DFT results

formula & space group & case & functional & ΔE$_f$ [eV/atom] & lab value \\
\hline
LaLuF6 & P21/m & no spin & r²SCAN & -4.43 & - \\
cobalt iron oxide (CoFe$_3$O$_6$) & P$\bar{1}$ & - & r2SCAN+U & -1.54 & - \\
strontium scandium oxide (SrScO$_3$) & Pnma & - & GGA-PBE & -2.78 & - \\
ThOBr$_2$ & P6$_3$/mmc & - & rev-vdW-DF2 & -2.66 & ThOBr2 (phase not stated): formation enthalpy = -283 kcal/mol (single crystal, 298 K) \\
chromium tantalum oxide (CrTaO$_4$) & P2/c & - & r²SCAN & -2.84 & - \\
chromium manganese iron arsenide (CrMnFe$_4$As$_2$) & P4/nmm & - & r²SCAN & -0.16 & - \\
holmium niobium ruthenium germanide (Ho$_2$Nb$_2$Ru$_7$Ge$_6$) & Fmmm & spin-unpolarized & GGA-PBE & -0.46 & - \\
K2CoSnO4 & I-4 & - & r2SCAN+U & -1.67 & - \\
Yb-Pd compound YbPd$_2$ & Fd$\bar{3}$m & - & r²SCAN & -0.79 & - \\
Ca-Zn compound CaZn$_2$ & Imma & - & r²SCAN & -0.32 & formation enthalpy = -22.5 kcal/mol (298 K) \\
La2PdGe6 & Cm & - & r²SCAN & -0.59 & - \\
KGaO2 & Ima2 & - & r²SCAN & -2.02 & - \\
SmMg3N3 & R3m & - & r²SCAN & -1.08 & - \\
silver gallium iodide (AgGaI$_4$) & I$\bar{4}$ & - & r2SCAN+rVV10 & -0.48 & - \\
MgPt(OH)$_6$ & R3 & - & r2SCAN+D3 & -1.28 & - \\
LaIrC2 & P41 & - & GGA-PBE & -0.30 & - \\